Calculated properties

Calculations on the reaction cyclo[CH(SiH)CHCHCHCH]* → (Cp)* + SiH* on Si-terminated ZrSi2(021) (axes c < a < b) with RPBE//rev-vdW-DF2 yield an activation barrier from the adsorbed reactant of 0.24 eV.

With rev-vdW-DF2, we obtain for cyclo[C(CHC)CHCCHCHCH]* + * → cyclo[C(CHC)CCCHCHCH]* + H* over Ru(10-11) (remark: this method missed its lab check) an activation barrier from the adsorbed reactant of 0.62 eV.

Calculations on the reaction Mo((CH3)3CN)2(N(CH3)2)2* → Mo((CH3)3CN)2(N(CH3)2)* + N(CH3)2* on Mo(110) precovered with 9.1 O per nm² (in-plane cell area 1.75 nm²) with r²SCAN+rVV10//rev-vdW-DF2 (remark: the same calculation in rev-vdW-DF2 missed its lab check on clean surfaces' barriers; the layer rearranges into a higher form than its reference, and a lower one may exist; the saddle has no imaginary mode on a rigid slab) yield an activation barrier from the adsorbed reactant of 0.33 eV.

With r²SCAN+rVV10//rev-vdW-DF2, we obtain for the TaN(10-11) surface reaction Ta(NH)Br* → TaNBr* + H* (ε phase, N-terminated slab) (remark: the same calculation in rev-vdW-DF2 missed its lab check) an activation barrier from the adsorbed reactant of 0.86 eV.

With optB88-vdW//rev-vdW-DF2, we obtain for the dissociation of SiH2Br2* into SiHBr2* and H* on Si-terminated hexagonal MoSi2(10-11) (remark: the same calculation in rev-vdW-DF2 missed its lab check; the saddle is mainly another motion than the bond's breaking; further bonds break past the saddle) an activation barrier from the adsorbed reactant of 0.27 eV and an energy of the transition state relative to the gas-phase reactant of -0.31 eV.

With optB88-vdW//rev-vdW-DF2, we obtain for the dissociation of adsorbed ScCl3 into adsorbed ScCl2 and Cl on Al/Sc-terminated Al3Sc(111) at a preadsorbed Sc coverage of 10.3 nm⁻² (in-plane cell area 1.16 nm²) (remark: the same calculation in rev-vdW-DF2 missed its lab check on clean surfaces' barriers; it may split as it lands) an activation barrier from the adsorbed reactant of 0.38 eV.

Calculations on surface decomposition of Ti(CH3)2* to Ti(CH2)(CH3)* + H* on the Al termination of Al3Ti(110) with RPBE//rev-vdW-DF2 (remark: the barrier may be too low, as DFT didn't follow the whole path) yield an activation barrier from the adsorbed reactant of 0.82 eV.

With RPBE//rev-vdW-DF2, we obtain for the elementary step Ti(NH3)I4* → Ti(NH2)I4* + H* at the N/Ti-terminated (100) surface of TiN an activation barrier from the adsorbed reactant of 1.64 eV.